First-principles data

At the GGA-PBEsol level, Au on W's site at the ⟨100⟩ edge dislocation in W in Im-3m (Burgers vector ⟨100⟩, line along ⟨011⟩, glide plane (011), one defect per 8.9 Å of line) shows a distance between Au and its closest neighboring atom in the bulk of 2.78 Å and a q_Löwdin(Au), bulk of 0.66 e.